DFT results

When hexagonal WCu5 [P6322] is calculated with MACE-MPA-0 (machine-learned potential), the Hill shear modulus is 50.93 GPa, the Young's modulus (Voigt–Reuss–Hill average) is 139.9 GPa, the elastic constant C11 is 275.7 GPa, the elastic constant C12 is 178.7 GPa, the elastic constant C13 is 119.2 GPa and the elastic constant C33 is 273.6 GPa.
When orthorhombic V2SeS [Pmmn] is calculated with SevenNet-0 (machine-learned potential), the Hill shear modulus is 45.10 GPa and the Young's modulus (Voigt–Reuss–Hill average) is 117.0 GPa.
We ran PET-OMat-S (machine-learned potential) on monoclinic Ni3Sn2Bi2 [C2/m] and found that its Hill shear modulus is 31.82 GPa, its Young's modulus (Voigt–Reuss–Hill average) is 84.40 GPa, its VRH Poisson's ratio is 0.326, its polycrystalline longitudinal sound velocity is 3.511 km/s, its v_t (polycrystal) is 1.784 km/s and its elastic Debye temperature θ_D is 220.3 K.
When monoclinic CuInSeS [Cc] is calculated with PET-OMat-S (machine-learned potential), the Hill shear modulus is 22.76 GPa, the Young's modulus (Voigt–Reuss–Hill average) is 60.43 GPa, the VRH Poisson's ratio is 0.327, the polycrystalline longitudinal sound velocity is 4.162 km/s, the v_t (polycrystal) is 2.108 km/s and the elastic Debye temperature θ_D is 245.8 K.
When cubic NaCd3 [Fm-3m] is calculated with MACE-MPA-0 (machine-learned potential), the Hill shear modulus is 9.18 GPa, the Young's modulus (Voigt–Reuss–Hill average) is 24.78 GPa, the elastic constant C11 is 29.62 GPa, the elastic constant C12 is 26.56 GPa, the elastic constant C44 is 23.76 GPa and the VRH Poisson's ratio is 0.350.
When monoclinic K4AgAuAs2 [C2/m] is calculated with revPBE, the Hill shear modulus is 9.58 GPa, the Young's modulus (Voigt–Reuss–Hill average) is 24.66 GPa, the VRH Poisson's ratio is 0.288, the polycrystalline longitudinal sound velocity is 2.844 km/s, the v_t (polycrystal) is 1.553 km/s and the elastic Debye temperature θ_D is 162.5 K.
We ran PET-MAD-S 1.6 (machine-learned potential) on Zn2Cd2Se2STe [Pmm2] and found that its Hill shear modulus is 21.21 GPa, its Young's modulus (Voigt–Reuss–Hill average) is 56.06 GPa, its max. Γ phonon freq. (computed cell) is 269.5 cm^-1, its enthalpy of mixing ΔH_mix from the Pmm2 end members Cd4Se2STe and Zn4Se2STe is 17.04 meV/atom, its VRH Poisson's ratio is 0.322 and its polycrystalline longitudinal sound velocity is 3.885 km/s.
When Nb2MoCN2 [P-6m2] is calculated with MACE-MPA-0 (machine-learned potential), the Hill shear modulus is 105.8 GPa, the Young's modulus (Voigt–Reuss–Hill average) is 286.3 GPa, the elastic constant C11 is 486.3 GPa, the elastic constant C12 is 244.3 GPa, the elastic constant C13 is 212.0 GPa and the elastic constant C33 is 626.1 GPa.
When cubic Mo3WO12 [Im-3m] is calculated with r2SCAN meta-GGA, the Hill shear modulus is 126.7 GPa, the Young's modulus (Voigt–Reuss–Hill average) is 322.7 GPa, the max. Γ phonon freq. (computed cell) is 1017 cm^-1, the VRH Poisson's ratio is 0.273, the polycrystalline longitudinal sound velocity is 8.963 km/s and the v_t (polycrystal) is 5.006 km/s.
We ran GGA-PBEsol on tetragonal PdS [P42/mmc] and found that its Hill shear modulus is 20.14 GPa, its Young's modulus (Voigt–Reuss–Hill average) is 57.11 GPa, its elastic constant C11 is 156.4 GPa, its elastic constant C12 is 56.68 GPa, its elastic constant C13 is 113.7 GPa and its elastic constant C33 is 249.4 GPa.
We ran PET-OMat-S (machine-learned potential) on monoclinic GaAl3B2AsP5 [Cm] and found that its Hill shear modulus is 58.50 GPa, its Young's modulus (Voigt–Reuss–Hill average) is 145.4 GPa, its max. Γ phonon freq. (computed cell) is 637.2 cm^-1, its enthalpy of mixing ΔH_mix from the Cm end members GaAl3B2P6 and GaAl3B2As6 is -6.588 meV/atom, its VRH Poisson's ratio is 0.243 and its Vickers hardness predicted by an empirical model is 8.834 GPa.
When orthorhombic Cs2Rb3KBr6 [Cmmm] is calculated with SevenNet-l3i5 (machine-learned potential), the Hill shear modulus is 6.01 GPa, the Young's modulus (Voigt–Reuss–Hill average) is 15.80 GPa, the max. Γ phonon freq. (computed cell) is 92.37 cm^-1, the enthalpy of mixing ΔH_mix from the P4/mmm end members CsRbBr2 and RbKBr2 is 5.314 meV/atom, the VRH Poisson's ratio is 0.313 and the polycrystalline longitudinal sound velocity is 2.430 km/s.